First-principles data

molybdenite (MoS₂) (No. 194), nitrogen-for-sulfur substitution complexed with a hydrogen interstitial, 2H polytype, at the measured lattice, charge 0, C3v symmetry, local vibrational mode: the highest of 5, mainly a stretch of N-H by r2SCAN meta-GGA → fraction of the mode's kinetic energy localized on the defect's H atom 0.93, fraction of the mode's kinetic energy localized on the defect's N atom 0.07, angle of the mode eigenvector to the crystallographic c axis at the defect's hydrogen atom 0 deg
rock-salt MgO, boron-for-magnesium substitution complexed with a boron-for-magnesium substitution, charge 0, C2 symmetry, local vibrational mode: the 4th highest of 6, shared by the defect's B and B by r2SCAN meta-GGA (remark: the structure may be metastable in r2SCAN) → fraction of the mode's kinetic energy on one O atom 1.60 Å from the defect B atom 0.02, fraction of the mode's kinetic energy on one O atom 1.61 Å from the defect B atom 0.02, angle of the mode eigenvector to a ⟨110⟩ axis at the second of the defect's two boron atoms 20 deg
alpha-quartz SiO2 (P3221), vacancy of Si next to interstitial H, charge +1, C1 symmetry, local vibrational mode: the highest of 3 found about its light atoms, mainly a stretch of O-H by r2SCAN meta-GGA (remark: further local modes may be missing; may depend on the cell's size and k-points) → fraction of the mode's kinetic energy localized on the defect's H atom 0.94, fraction of the mode's kinetic energy on one O atom 0.96 Å from the defect H atom 0.06, angle of the mode eigenvector to the crystallographic c axis at the defect's hydrogen atom 27 deg
wurtzite ZnO (No. 186), nitrogen interstitial, charge +1, Cs symmetry, local vibrational mode: the highest of 2, mainly a stretch of O-N by r2SCAN meta-GGA → fraction of the mode's kinetic energy localized on the defect's N atom 0.53, fraction of the mode's kinetic energy on one O atom 1.26 Å from the defect N atom 0.47, angle of the mode eigenvector to the crystallographic c axis at the defect's nitrogen atom 55 deg
4H-SiC (P63mc), C on Si's site next to interstitial C, 4H polytype, charge +2, Cs symmetry, local vibrational mode: the 4th highest of 5 by r2SCAN meta-GGA (remark: may lie within the host's longitudinal optical band) → fraction of the mode's kinetic energy on one C atom 1.46 Å from the defect C (larger fraction of 2 such atoms) 0.17, kinetic energy distribution (KED) fraction of the mode for C at 1.46 Å from the defect C (lower-share atom of 2) 0.16, fractional contribution of one of the defect's two carbon atoms to the kinetic energy of the mode 0.15, fraction of the mode's kinetic energy on one C atom 1.47 Å from the defect C (larger fraction of 2 such atoms) 0.14, kinetic energy distribution (KED) fraction of the mode for C at 1.47 Å from the defect C (lower-share atom of 2) 0.14, fraction of the mode's kinetic energy on the other of the two defect C atoms 0.14
monoclinic HfO2 (P21/c), interstitial H next to interstitial O, charge +1, at a 3-fold site of O, C1 symmetry, local vibrational mode: the 2nd highest of 4, a bend or wag of H across its bond to O by r2SCAN meta-GGA → fraction of the mode's kinetic energy localized on the defect's H atom 0.84, fraction of the mode's kinetic energy on one O atom 0.97 Å from the defect H atom 0.08
wurtzite GaN (No. 186), lithium-for-gallium substitution complexed with a lithium interstitial, charge -1, Cs symmetry, local vibrational mode: the 9th highest of 9 found about its light atoms, in a phonon gap by r2SCAN meta-GGA (remark: further local modes may be missing) → fraction of the mode's kinetic energy on the defect Li atom that is farther from its nearest N 0.24, fractional contribution of a nearby gallium atom to the kinetic energy of the mode (greater of 2 such contributions) 0.07, mode kinetic energy fraction on the smaller contributor of 2 nearby Ga atoms 0.07, proportion of the vibrational mode's kinetic energy carried by the defect Li with the smaller separation from its closest N 0.06, mode KE fraction on one Ga (2.32 Å from defect Li) 0.05, mode KE fraction on one Ga (2.54 Å from defect Li) 0.05
diamond cubic Si (Fd-3m), interstitial C next to interstitial H, charge -1, C1 symmetry, local vibrational mode: the 5th highest of 6 by r2SCAN meta-GGA → fraction of the mode's kinetic energy localized on the defect's C atom 0.70, mode KE fraction on one Si (1.88 Å from defect C) 0.17, mode KE fraction on one Si (1.89 Å from defect C) 0.07, fraction of the mode's kinetic energy localized on the defect's H atom 0.04, angle between ⟨100⟩ and the displacement of the defect C atom 20 deg
monoclinic InGaZnO₄ (No. 10), hydrogen interstitial complexed with an oxygen self-interstitial, Ga and Zn ordered in rows, charge +1, C1 symmetry, local vibrational mode: the 2nd highest of 4, a bend or wag of H across its bond to O by r2SCAN meta-GGA → fraction of the mode's kinetic energy localized on the defect's H atom 0.94, fraction of the mode's kinetic energy on one O atom 0.99 Å from the defect H atom 0.03
baddeleyite (ZrO₂), carbon-for-oxygen substitution complexed with a carbon-for-oxygen substitution, charge +4, at a 3-fold site of O, C1 symmetry, local vibrational mode: the 3rd highest of 3 by r2SCAN meta-GGA → fraction of the mode's kinetic energy on one O atom 1.37 Å from the defect C atom 0.28, fraction of the mode's kinetic energy on one O atom 1.38 Å from the defect C atom 0.27, fractional contribution of one of the defect's two carbon atoms to the kinetic energy of the mode 0.26, fraction of the mode's kinetic energy on the other of the two defect C atoms 0.17
beta-Si₃N₄, carbon-for-silicon substitution complexed with a phosphorus-for-silicon substitution, charge -1, C1 symmetry, local vibrational mode: the 3rd highest of 5, in a phonon gap by r2SCAN meta-GGA → fraction of the mode's kinetic energy on one N atom 1.68 Å from the defect P atom 0.18, fraction of the mode's kinetic energy on one N atom 1.70 Å from the defect P atom 0.17, fraction of the mode's kinetic energy localized on the defect's P atom 0.09, fraction of the mode's kinetic energy on one N atom 1.69 Å from the defect P atom 0.04, fraction of the mode's kinetic energy on one N atom 1.54 Å from the defect P atom 0.02, fractional contribution to the mode kinetic energy from a Si atom in the neighbourhood of the defect 0.02
zinc-blende SiGe, boron-for-germanium substitution, an ordered alloy, charge -1, Td symmetry, local vibrational mode: the 2nd highest of 2, 3-fold degenerate, in a phonon gap by r2SCAN meta-GGA → mode kinetic energy fraction on the 2nd-largest contributor of 3 nearby Ge atoms 0.02, fraction of the mode's kinetic energy on a nearby Ge atom (3rd largest contribution among 3 such atoms) 0.02
sinoite (Si₂N₂O), oxygen-on-nitrogen antisite defect complexed with a hydrogen interstitial, charge 0, C1 symmetry, local vibrational mode: the highest of 2, mainly a stretch of Si-H by r2SCAN meta-GGA → fraction of the mode's kinetic energy localized on the defect's H atom 0.97, mode KE fraction on one Si (1.46 Å from defect H) 0.03
monoclinic HfZrO₄ (No. 7), yttrium-for-zirconium substitution complexed with a hydrogen interstitial, polar orthorhombic phase, Hf and Zr in alternate (001) planes, charge -2, C1 symmetry, local vibrational mode: the 3rd highest of 3 by r2SCAN meta-GGA → fraction of the mode's kinetic energy localized on the defect's H atom 0.92, fraction of the mode's kinetic energy on one O atom 2.23 Å from the defect H atom 0.03, fraction of the mode's kinetic energy on one O atom 2.28 Å from the defect H atom 0.02
rutile (TiO₂), hydrogen interstitial, charge +1, Cs symmetry, local vibrational mode: the highest of 2, mainly a stretch of O-H by r2SCAN meta-GGA (remark: the perfect host has unstable modes in r2SCAN) → fraction of the mode's kinetic energy localized on the defect's H atom 0.94, fraction of the mode's kinetic energy on one O atom 0.98 Å from the defect H atom 0.06, angle of the mode eigenvector to the crystallographic c axis at the defect's hydrogen atom 90 deg
alpha-Al2O3 (R-3c), Ga on Al's site next to interstitial H, charge -1, C3 symmetry, local vibrational mode: the 2nd highest of 2, a bend or wag of H across its bonds to Ga and Al, 2-fold degenerate by r2SCAN meta-GGA → fraction of the mode's kinetic energy localized on the defect's H atom 0.94